crystal & space group & system & theory & remark & surface energy γ [J/m²] \\
\hline
orthorhombic strontium dihydroxide (Sr(OH)$_2$) & Pnma & (001) surface plane & r²SCAN & - & 0.41 \\
orthorhombic calcium hafnium oxide (101) & - & - & r²SCAN & - & 1.42 \\
trigonal Ti$_4$VGe$_3$ (10$\bar{1}$2) & P$\bar{3}$1m & - & r²SCAN & - & 1.92 \\
Mg11Mn2O13 & Immm & (011) surface & r²SCAN+U & may be polar & 1.37 \\
hexagonal Th$_2$NiP$_2$ (10$\bar{1}$3) & P6$_3$/mmc & ISPIN = 1 & r²SCAN & - & 1.46 \\
tetragonal CaGa$_2$GeN$_4$ (110) & I$\bar{4}$2m & - & r²SCAN & - & 1.58 \\
Mg2Ir6B & Fm-3m & (331) surface & r²SCAN & - & 2.34 \\
Na13Pb2 & P-1 & (1-21) surface & r²SCAN & - & 0.26 \\
orthorhombic Ti$_3$NiO (011) & Cmcm & ISPIN = 1 & r²SCAN & - & 2.28 \\
monoclinic AgInTeSe (20$\bar{1}$) & Cc & - & r²SCAN+rVV10 & - & 0.42 \\
triclinic BaAl$_2$SiS$_6$ (010) & P1 & - & r²SCAN & - & 0.46 \\
rhombohedral ZnMn$_3$O$_7$ (0001) & R$\bar{3}$ & - & r²SCAN & - & 0.38 \\
monoclinic TiSn$_9$O$_{20}$ (11$\bar{1}$) & C2/m & - & r²SCAN & - & 1.40 \\
cubic Ti$_6$Ni$_7$Al$_{16}$ (111) & Fm$\bar{3}$m & ISPIN = 1 & r²SCAN & - & 1.87 \\
C13H7NF4 & P-1 & (001) surface & r²SCAN+rVV10 & - & 0.13 \\
uzonite (tetraarsenic pentasulfide) & - & (100) surface plane & r²SCAN+rVV10 & - & 0.16 \\